Computed values

NiAs-type niobium monosulfide [#194], at 2.5 GPa
functional: r2SCAN
volumetric strain: -1.308 %

Ce2GeCl2 [P-3m1], at 2 GPa
functional: rev-vdW-DF2
volumetric strain: -5.909 %

SrCu2SiS4 [P-42c], at 3 GPa
functional: HSE06
volumetric strain: -4.323 %

Ta2TiSi2C5 [P3m1], at 5 GPa
functional: r2SCAN
volumetric strain: -2.329 %

Ba3Au2Zn2P4 [#164], at 8 GPa
functional: r2SCAN
volumetric strain: -9.411 %

Bi2Te3 (bismuth telluride) [#166], at 1 GPa
functional: r2SCAN
volumetric strain: -2.180 %

Mn3Pt2Fe3 [#166], at 1.5 GPa
functional: PBEsol
remark: not the ground state
volumetric strain: -0.756 %

MgYCu2 [P63/mmc], at 5 GPa
functional: r2SCAN
volumetric strain: -5.660 %

MoCl6 [#162], at 0.5 GPa
functional: HSE06+D3
volumetric strain: -5.827 %

LaAlSiO [#186], at 5 GPa
functional: HSE06
volumetric strain: -4.668 %

Ni2SSe2 [#166], at 6 GPa
functional: r2SCAN+rVV10
volumetric strain: -6.434 %

TeAs2 [#164], at 1.5 GPa
functional: r2SCAN+D3(BJ)
volumetric strain: -3.295 %

TiPt2S2Se4 [#156], at 0.5 GPa
functional: r2SCAN+D3(BJ)
volumetric strain: -1.549 %

Rh3IrAl4 [#123], at 10 GPa
functional: r2SCAN
volumetric strain: -4.009 %

ordered Ta0.5Nb0.5C [#187], at 5 GPa
functional: r2SCAN
volumetric strain: -1.502 %

Nb3Si5C8 [P3m1], at 6 GPa
functional: r2SCAN
volumetric strain: -2.730 %

GdSH [#129], at 6 GPa
functional: PBEsol
volumetric strain: -5.888 %

Sr3Pb3N2Bi2 [#164], at 3 GPa
functional: r2SCAN
volumetric strain: -6.973 %

CsRbH2Cl4 [#97], at 1.5 GPa
functional: HSE06
volumetric strain: -9.402 %

LaNiO2 [#123], at 10 GPa
functional: r2SCAN
volumetric strain: -5.546 %

C6H10O3 [P32], at 6 GPa
functional: r2SCAN+D3(BJ)
volumetric strain: -20.20 %

TaNbAu6Zn4 [#123], at 5 GPa
functional: r2SCAN
volumetric strain: -2.978 %

In7P2As4Sb [#160], at 4 GPa
functional: r2SCAN
volumetric strain: -5.886 %

Ag2Cu2O3 [#141], at 6 GPa
functional: r2SCAN
volumetric strain: -4.473 %